Calculated properties

ZrTi₂H₃ [#40]; DFT (LDA); density of states N(E) averaged over approximately EF ± 0.4 eV 0.663 states/eV per atom
layered hexagonal aluminum nitride; SCAN (remark: doubtful: it includes the strain energy of another functional's geometry); formation energy -1.52 eV per atom; vs expt.: AlN (P63mc): formation enthalpy = -318 kJ/mol (298.15 K)
ordered Na₀.₅Li₀.₅NbO₃ [#146], neutral lithium self-interstitial (Liᵢ), 40-atom supercell, elemental reference states; BLYP (remark: doubtful: it includes the strain energy of another functional's geometry); E_form -0.66 eV
Mg3NiC4 [Immm]; DFT (r2SCAN); density of states N(E) averaged over approximately EF ± 0.2 eV 0.296 states/eV per atom
BiSc2N3 [Immm], (010) surface, 7.2 Å film; DFT-PBE; mean NN distance 2.283 Å; slab thickness between the outermost nuclei 4.884 Å; shortest interatomic distance d_min 2.224 Å
rock salt chromium mononitride [#225], neutral nitrogen vacancy defect (Vac_N), Cr-rich case, periodic cell with 32 atoms; DFT-PBEsol (remark: not the ground state; doubtful: the cells may be in different spin or electronic states, so their differences needn't come from the stated change); E_form -2.16 eV
ordered Mg₀.₅Cd₀.₂₅Zn₀.₂₅O [#156], (112̄0) slab, 5.1 Å thin film; PBEsol+D3 (remark: doubtful: it includes the strain energy of another functional's geometry); surface formation energy 1.46 J/m^2
rhombohedral bismuth(III) selenide [#166]; DFT (LDA) (remark: doubtful: it includes the strain energy of another functional's geometry); formation energy -0.35 eV per atom; vs expt.: formation enthalpy = -33.9 kcal/mol (298 K, vapour pressure)
CoNi₃Si₂ [#11], (010) slab, 5.5 Å thin film; MACE-MPA-0 (machine-learned potential); surface formation energy 2.16 J/m^2
cubic perovskite SrNbO₃; DFT-PBEsol; density of states N(E) averaged over approximately EF ± 0.4 eV 0.237 states/eV per atom
rutile vanadium dioxide [#136], (100) slab, 9.1 Å thin film; DFT-PBEsol; mean NN distance 1.829 Å; slab thickness between the outermost nuclei 8.769 Å; shortest interatomic distance d_min 1.748 Å
AuSbO₄ [#15]; DFT-PBEsol (remark: doubtful); hole eff. mass (directional harmonic avg.) 4.495 m_e
TiTa₂NbAl₁₂ [#47], neutral aluminum vacancy defect (Vac_Al) (site 5 of 6), periodic cell with 32 atoms; DFT (r2SCAN); density of states N(E) averaged over approximately EF ± 0.4 eV 0.349 states/eV per atom
ordered Hf₀.₅Ti₀.₅O₂ [#113]; r2SCAN0; calculated widest band gap in the vicinity of the Fermi level 5.040 eV; calculated gap between the highest occupied and lowest unoccupied levels 5.040 eV; vs expt.: Hf0.5Ti0.5O2 (orthorhombic, Pbcn): optical gap = 3.42 eV (nanostructure, nanocrystalline sputtered film, allowed indirect transition, optical transmission)
Ge6S2SeTe3 [P1], neutral Ge vacancy (site 5 of 6), 24-atom cell, from the pure elements; DFT-PBEsol; E_form 0.65 eV
BaGa₂ [#129], tin on the gallium site (Sn_Ga) (site 2 of 2), on 1 of 16 sublattice sites; PET-OMAD-S (machine-learned potential); ΔE_sub -0.26 eV
cubic magnesium germanide; LAK; calculated electronic band gap 0.71 eV; vs expt.: band gap = 0.57 eV (0 K, indirect)
stishovite (silicon dioxide) [#136], (110) slab, 12.0 Å thin film; PW91 (remark: doubtful: it includes the strain energy of another functional's geometry); surface formation energy 1.04 J/m^2; vs expt.: SiO2 (amorphous): mean surface energy = 0.259 J/m² (296 K, surface enthalpy, dried precipitated silica gel, heat of solution calorimetry)
W2MoCrC4 [Pmm2]; DFT-PBEsol; formation energy -0.16 eV per atom
TiCoCu₂ [#47], (110) slab, 8.7 Å thin film; DFT-PBEsol (remark: doubtful); work function 4.46 eV
TiIrO₄ [#65], neutral iridium vacancy defect (Vac_Ir), 24-atom supercell, elemental reference states; LAK (remark: doubtful: it includes the strain energy of another functional's geometry); E_form 4.70 eV
MgTi₂O₄ [#63]; DFT-PBEsol; calculated electronic band gap 0.00 eV
Ga₂Ta₃ [#127]; PET-OMAD-S (machine-learned potential); formation energy -0.33 eV per atom
manganese(II) sulfide (MnS) [#166]; DFT-PBE; largest local magnetic moment (spin contribution) 4.042 Bohr magnetons; vs expt.: MnS (α, Fm-3m): ordered moment = 5 μB (for Mn, 4.2 K)